First-principles data

compound  space group  case  method  remark  result  experimental value
tetragonal Sr2ZrTiO6  I4/m, tetragonal  (100) slab, 5.6 Å thick layer  DFT-PBE  -  ionization potential 5.39 eV  -
Pt4SSe7  Pm  As substituting for Se (site 5 of 5), 14.3% As  r2SCAN+rVV10  -  a-axis length 4.939 angstrom; b-axis lattice constant 7.471 angstrom; cell length c 6.477 angstrom; average of the 3 shortest interatomic distances from the doping site 2.505 angstrom; change in average atomic volume -5.130 %  -
wurtzite carborundum  -  neutral Si antisite on the C site, 36 atoms/cell  mBJ  -  theoretical width of the largest electronic gap close to EF 2.592 eV; theoretical energy gap between occupied and unoccupied states 2.592 eV  undoped SiC (2H, P63mc): band gap 3.2 eV
trigonal PtNi2Cu2Al5  P3m1, trigonal  -  SevenNet-l3i5 (machine-learned potential)  -  atomic volume 14.4 Å³/atom  -
monoclinic Sb2SSeI2  P2_1/m, monoclinic  -  PBE+D3(BJ)  -  a-axis length 8.537 angstrom; b-axis lattice constant 4.086 angstrom; cell length c 10.27 angstrom; interaxial angle β in the conventional cell 91.07 degrees  -
hexagonal indium(II) telluride  P-6m2, hexagonal  freestanding sheet, 1 ML  DFT-PBEsol  -  ionization potential 5.50 eV  -
Ge4TeS3  R3m  -  DFT-PBE  -  atomic volume 24.4 Å³/atom  -
YSi2NbO8  I-4m2  -  DFT-HSE06  -  theoretical width of the largest electronic gap close to EF 4.082 eV; theoretical energy gap between occupied and unoccupied states 4.082 eV  -
Hf3VSe8  -  freestanding sheet  DFT-PBEsol  doubtful  a-axis length 7.199 angstrom; vertical distance between the top and bottom atoms 3.267 angstrom  -
monoclinic Sn5C4Ge  Cm, monoclinic  neutral C monovacancy (site 1 of 4), 30 atoms/cell  r2SCAN+rVV10  -  average outward displacement of the defect's nearest neighbors -0.229 angstrom; largest atomic shift in the host crystal 1.293 angstrom  -
Cu3Au-type AuAg3  -  (111) slab, 9.4 Å thick layer  DFT-PBEsol  -  E_surf 1.02 J/m2  -
rhombohedral zinc silicon nitride  R-3m, rhombohedral  -  MACE-MPA-0 (machine-learned potential)  -  atomic volume 8.9 Å³/atom  -
HfZr3Si4S4  I4mm  Cl substituting for S (next to 5 Zr), 1 in 8  PET-OMat-S (machine-learned potential)  -  energy of substitution 0.51 eV  -
SnGeSiN4  P21/m  -  DFT-PBEsol  doubtful  hole effective mass (harmonic mean over directions) 1.629 mₑ  -
orthorhombic Pd2GeSi  Pmn2_1, orthorhombic  (010) slab, 11.6 Å thick layer  DFT-r2SCAN  -  WF 4.77 eV  -
rhombohedral Sc3Al2GaN6  R3, rhombohedral  neutral Ga antisite on the Sc site, 24-atom supercell, referenced to the pure elements  AM05  doubtful: it includes the strain energy of another functional's geometry  formation energy 2.17 eV  -
zincblende SiGe  -  (110) slab, 3.9 Å film with H-terminated surfaces  DFT (LDA)  doubtful: it includes the strain energy of another functional's geometry  surface energy referenced to the bulk and molecular H2 0.065 J/m2  -
monoclinic Bi2Sb2STe5  Cm, monoclinic  (010) slab, 8.5 Å thick layer  DFT-PBEsol  -  E_surf 0.34 J/m2  -
hexagonal Sr3CrN3  P6_3/m, hexagonal  -  DFT-PBE  -  electronic density of states near the Fermi level (within about 0.4 eV) 0.271 states/eV per atom  -
orthorhombic Hg2SiO4  Fddd, orthorhombic  Sb on the Si site, site fraction 1/4  mBJ  doubtful  M_tot per cell 0.285 Bohr magnetons; maximum local spin moment 0.021 Bohr magnetons  -
monoclinic CaCdI4  P2/m, monoclinic  freestanding sheet, number of layers: 4  PBE+D3(BJ)  -  electron affinity (EA) 4.10 eV  -
tetragonal MnFeNi2  I-4m2, tetragonal  (100) slab, 5.3 Å thick layer  DFT-PBE  doubtful  electronic density of states near the Fermi level (within about 0.2 eV) 1.002 states/eV per atom  -
monoclinic HfZr3Se7S  C2, monoclinic  -  DFT-PBE  doubtful: it includes the strain energy of another functional's geometry  energy relative to the composition-weighted average of HfZr3S8 and HfZr3Se8 in their C222 forms -3.416 meV/atom  -
trigonal Ga2AlAs3  P3m1, trigonal  Fe on the Ga site (site 3 of 4), site fraction 1/12  DFT-PBE  doubtful: the moment doesn't fit the electron count, so bands are partly filled on this k-mesh  M_tot per cell 4 Bohr magnetons; maximum local spin moment 2.986 Bohr magnetons  -